DFT results

With r2SCAN meta-GGA, we obtain for Co2FeAl (Fm-3m) a spin polarisation of the current, negative for the minority spin of 99 %, a lowest plasma frequency of any direction of 5.71 eV, a highest plasma frequency of any direction of 5.71 eV, a resistivity times mean free path of 12.9 10⁻¹⁶ Ω m², a resistivity times mean free path, along the best axis of 12.9 10⁻¹⁶ Ω m² and a resistivity times mean free path, along the worst axis of 12.9 10⁻¹⁶ Ω m². Calculations on Tm4Ir7Ge6 (Im-3m) with r2SCAN meta-GGA yield a spin polarisation of the current, negative for the minority spin of 0.00 %, a lowest plasma frequency of any direction of 2.63 eV, a highest plasma frequency of any direction of 2.63 eV, a resistivity times mean free path of 29.6 10⁻¹⁶ Ω m², a resistivity times mean free path, along the best axis of 29.6 10⁻¹⁶ Ω m² and a resistivity times mean free path, along the worst axis of 29.6 10⁻¹⁶ Ω m². With r2SCAN meta-GGA, we obtain for LaIr3Ge2 (P6/mmm) a spin polarisation of the current, negative for the minority spin of 0.00 %, a lowest plasma frequency of any direction of 2.92 eV, a highest plasma frequency of any direction of 7.47 eV, a resistivity times mean free path of 17.6 10⁻¹⁶ Ω m², a resistivity times mean free path, along the best axis of 8.4 10⁻¹⁶ Ω m² and a resistivity times mean free path, along the worst axis of 38.8 10⁻¹⁶ Ω m². Calculations on Fe5CoAl6 (P2/m) with r2SCAN meta-GGA yield a spin polarisation of the current, negative for the minority spin of 0.00 %, a lowest plasma frequency of any direction of 1.93 eV, a highest plasma frequency of any direction of 2.64 eV, a resistivity times mean free path of 23.6 10⁻¹⁶ Ω m², a resistivity times mean free path, along the best axis of 18.0 10⁻¹⁶ Ω m² and a resistivity times mean free path, along the worst axis of 29.0 10⁻¹⁶ Ω m². With r2SCAN meta-GGA, we obtain for TaRh (P4/mmm) a spin polarisation of the current, negative for the minority spin of 0.00 %, a lowest plasma frequency of any direction of 7.41 eV, a highest plasma frequency of any direction of 7.60 eV, a resistivity times mean free path of 6.3 10⁻¹⁶ Ω m², a resistivity times mean free path, along the best axis of 6.2 10⁻¹⁶ Ω m² and a resistivity times mean free path, along the worst axis of 6.3 10⁻¹⁶ Ω m². With r2SCAN meta-GGA, we obtain for SrRhBi (P21/c) a spin polarisation of the current, negative for the minority spin of 0.00 %, a lowest plasma frequency of any direction of 1.47 eV, a highest plasma frequency of any direction of 2.27 eV, a resistivity times mean free path of 54.7 10⁻¹⁶ Ω m², a resistivity times mean free path, along the best axis of 40.6 10⁻¹⁶ Ω m² and a resistivity times mean free path, along the worst axis of 92.3 10⁻¹⁶ Ω m². With r2SCAN meta-GGA, we obtain for Fe7Al12 (P-1) a spin polarisation of the current, negative for the minority spin of 0.00 %, a lowest plasma frequency of any direction of 1.16 eV, a highest plasma frequency of any direction of 2.00 eV, a resistivity times mean free path of 39.0 10⁻¹⁶ Ω m², a resistivity times mean free path, along the best axis of 27.3 10⁻¹⁶ Ω m² and a resistivity times mean free path, along the worst axis of 63.9 10⁻¹⁶ Ω m². With r2SCAN meta-GGA, we obtain for Er3CuAu2Al3 (P-62m) a spin polarisation of the current, negative for the minority spin of 0.00 %, a lowest plasma frequency of any direction of 3.53 eV, a highest plasma frequency of any direction of 4.77 eV, a resistivity times mean free path of 16.0 10⁻¹⁶ Ω m², a resistivity times mean free path, along the best axis of 11.9 10⁻¹⁶ Ω m² and a resistivity times mean free path, along the worst axis of 19.4 10⁻¹⁶ Ω m². With r2SCAN meta-GGA, we obtain for Mn4Ir7Ge6 (Im-3m) a spin polarisation of the current, negative for the minority spin of 68 %, a lowest plasma frequency of any direction of 2.60 eV, a highest plasma frequency of any direction of 2.60 eV, a resistivity times mean free path of 27.7 10⁻¹⁶ Ω m², a resistivity times mean free path, along the best axis of 27.7 10⁻¹⁶ Ω m² and a resistivity times mean free path, along the worst axis of 27.7 10⁻¹⁶ Ω m². With r2SCAN meta-GGA, we obtain for La4PtCu3 (Pm) a spin polarisation of the current, negative for the minority spin of 0.00 %, a lowest plasma frequency of any direction of 2.65 eV, a highest plasma frequency of any direction of 2.99 eV, a resistivity times mean free path of 19.3 10⁻¹⁶ Ω m², a resistivity times mean free path, along the best axis of 16.5 10⁻¹⁶ Ω m² and a resistivity times mean free path, along the worst axis of 24.5 10⁻¹⁶ Ω m². With r2SCAN meta-GGA, we obtain for MgCu2-type lanthanum dialuminide a spin polarisation of the current, negative for the minority spin of 0.00 %, a lowest plasma frequency of any direction of 3.84 eV, a highest plasma frequency of any direction of 3.84 eV, a resistivity times mean free path of 16.0 10⁻¹⁶ Ω m², a resistivity times mean free path, along the best axis of 16.0 10⁻¹⁶ Ω m² and a resistivity times mean free path, along the worst axis of 16.0 10⁻¹⁶ Ω m². Calculations on Lu2Ir3Si (R-3m) with r2SCAN meta-GGA yield a spin polarisation of the current, negative for the minority spin of 0.00 %, a lowest plasma frequency of any direction of 3.56 eV, a highest plasma frequency of any direction of 5.45 eV, a resistivity times mean free path of 13.0 10⁻¹⁶ Ω m², a resistivity times mean free path, along the best axis of 8.5 10⁻¹⁶ Ω m² and a resistivity times mean free path, along the worst axis of 17.8 10⁻¹⁶ Ω m². Calculations on Sc2W3Si4 (Pnma) with r2SCAN meta-GGA yield a spin polarisation of the current, negative for the minority spin of 0.00 %, a lowest plasma frequency of any direction of 1.03 eV, a highest plasma frequency of any direction of 1.43 eV, a resistivity times mean free path of 62.4 10⁻¹⁶ Ω m², a resistivity times mean free path, along the best axis of 46.7 10⁻¹⁶ Ω m² and a resistivity times mean free path, along the worst axis of 79.6 10⁻¹⁶ Ω m². Calculations on LaMgAl4 (F-43m) with r2SCAN meta-GGA yield a spin polarisation of the current, negative for the minority spin of 0.00 %, a lowest plasma frequency of any direction of 3.88 eV, a highest plasma frequency of any direction of 3.88 eV, a resistivity times mean free path of 13.1 10⁻¹⁶ Ω m², a resistivity times mean free path, along the best axis of 13.1 10⁻¹⁶ Ω m² and a resistivity times mean free path, along the worst axis of 13.1 10⁻¹⁶ Ω m². Calculations on Ho2Rh3In (P-3m1) with r2SCAN meta-GGA yield a spin polarisation of the current, negative for the minority spin of 0.00 %, a lowest plasma frequency of any direction of 3.01 eV, a highest plasma frequency of any direction of 3.09 eV, a resistivity times mean free path of 26.7 10⁻¹⁶ Ω m², a resistivity times mean free path, along the best axis of 26.2 10⁻¹⁶ Ω m² and a resistivity times mean free path, along the worst axis of 27.6 10⁻¹⁶ Ω m². Calculations on PtAl5 (I4/mcm) with r2SCAN meta-GGA yield a spin polarisation of the current, negative for the minority spin of 0.00 %, a lowest plasma frequency of any direction of 2.90 eV, a highest plasma frequency of any direction of 5.69 eV, a resistivity times mean free path of 24.4 10⁻¹⁶ Ω m², a resistivity times mean free path, along the best axis of 13.3 10⁻¹⁶ Ω m² and a resistivity times mean free path, along the worst axis of 42.0 10⁻¹⁶ Ω m². With r2SCAN meta-GGA, we obtain for SrPd6Al4 (P-6m2) a spin polarisation of the current, negative for the minority spin of 0.00 %, a lowest plasma frequency of any direction of 3.83 eV, a highest plasma frequency of any direction of 3.92 eV, a resistivity times mean free path of 18.7 10⁻¹⁶ Ω m², a resistivity times mean free path, along the best axis of 15.9 10⁻¹⁶ Ω m² and a resistivity times mean free path, along the worst axis of 20.5 10⁻¹⁶ Ω m². With r2SCAN meta-GGA, we obtain for ScRh7 (Fm-3m) a spin polarisation of the current, negative for the minority spin of 0.00 %, a lowest plasma frequency of any direction of 6.86 eV, a highest plasma frequency of any direction of 6.86 eV, a resistivity times mean free path of 6.1 10⁻¹⁶ Ω m², a resistivity times mean free path, along the best axis of 6.1 10⁻¹⁶ Ω m² and a resistivity times mean free path, along the worst axis of 6.1 10⁻¹⁶ Ω m². Calculations on HfCrAl6 (P4/mmm) with r2SCAN meta-GGA yield a spin polarisation of the current, negative for the minority spin of 0.00 %, a lowest plasma frequency of any direction of 2.24 eV, a highest plasma frequency of any direction of 4.19 eV, a resistivity times mean free path of 19.9 10⁻¹⁶ Ω m², a resistivity times mean free path, along the best axis of 15.8 10⁻¹⁶ Ω m² and a resistivity times mean free path, along the worst axis of 42.2 10⁻¹⁶ Ω m². With r2SCAN meta-GGA, we obtain for LiHf2Al3 (R-3m) a spin polarisation of the current, negative for the minority spin of 0.00 %, a lowest plasma frequency of any direction of 2.57 eV, a highest plasma frequency of any direction of 3.09 eV, a resistivity times mean free path of 25.2 10⁻¹⁶ Ω m², a resistivity times mean free path, along the best axis of 23.1 10⁻¹⁶ Ω m² and a resistivity times mean free path, along the worst axis of 30.6 10⁻¹⁶ Ω m². Calculations on Ba2Ca3Al5Si5 (P-6m2) with r2SCAN meta-GGA yield a spin polarisation of the current, negative for the minority spin of 0.00 %, a lowest plasma frequency of any direction of 1.82 eV, a highest plasma frequency of any direction of 3.85 eV, a resistivity times mean free path of 24.6 10⁻¹⁶ Ω m², a resistivity times mean free path, along the best axis of 18.7 10⁻¹⁶ Ω m² and a resistivity times mean free path, along the worst axis of 66.8 10⁻¹⁶ Ω m². With r2SCAN meta-GGA, we obtain for Na2Rh12Si7 (P-6) a spin polarisation of the current, negative for the minority spin of 0.00 %, a lowest plasma frequency of any direction of 1.70 eV, a highest plasma frequency of any direction of 1.74 eV, a resistivity times mean free path of 34.3 10⁻¹⁶ Ω m², a resistivity times mean free path, along the best axis of 33.7 10⁻¹⁶ Ω m² and a resistivity times mean free path, along the worst axis of 34.6 10⁻¹⁶ Ω m². Calculations on YCu2Al5 (Immm) with r2SCAN meta-GGA yield a spin polarisation of the current, negative for the minority spin of 0.00 %, a lowest plasma frequency of any direction of 4.26 eV, a highest plasma frequency of any direction of 5.33 eV, a resistivity times mean free path of 17.0 10⁻¹⁶ Ω m², a resistivity times mean free path, along the best axis of 14.1 10⁻¹⁶ Ω m² and a resistivity times mean free path, along the worst axis of 20.4 10⁻¹⁶ Ω m². Calculations on ThCr2Si2-type LaCo2Si2 with r2SCAN meta-GGA yield a spin polarisation of the current, negative for the minority spin of 0.00 %, a lowest plasma frequency of any direction of 3.21 eV, a highest plasma frequency of any direction of 4.02 eV, a resistivity times mean free path of 15.8 10⁻¹⁶ Ω m², a resistivity times mean free path, along the best axis of 12.4 10⁻¹⁶ Ω m² and a resistivity times mean free path, along the worst axis of 18.2 10⁻¹⁶ Ω m².